Calculated properties

[DFT-PBEsol] OH-terminated α-cristobalite SiO2(101) with 4.9 single Si-OH groups per nm², band of the bend of OH bonded to In (mixed with the torsion of OH bonded to Si; Si-O stretch of OH bonded to In and Si; 2 modes per cell) at the reacting site before the step In-O-H* + HfCl4 → In-O-HfCl3* + HCl (earlier: InMe3 binds at O-H and loses Me as CH4, then H2O replaces the grafted group's Me with OH, releasing CH4 (twice)), 1.6 nm² per periodic cell (remark: not checked against measurements): infrared intensity (per cell, field normal to the surface) = 18 km/mol